B-ditantalum pentoxide, Ce at the Ta position
functional: HSE06
distance from the Ce atom to its nearest neighbour, O (charge +1): 2.04 Å
displacement of the Ce atom from the lattice site (charge +1): 0.41 Å
distance from the Ce atom to its nearest neighbour, O (charge -1): 2.04 Å
displacement of the Ce atom from the lattice site (charge -1): 0.13 Å
distance from the Ce atom to its nearest neighbour, O (charge -2): 2.17 Å
displacement of the Ce atom from the lattice site (charge -2): 0.20 Å

beta-gallium sesquioxide, Ce at the Ga position, Wyckoff position 4i, 6-fold coordinated by O, average bond length 2.00 Å
functional: DD-RSH-CAM
distance from the Ce atom to its nearest neighbour, O (charge +1): 2.13 Å
displacement of the Ce atom from the lattice site (charge +1): 0.20 Å
distance from the Ce atom to its nearest neighbour, O (charge 0): 2.23 Å
displacement of the Ce atom from the lattice site (charge 0): 0.25 Å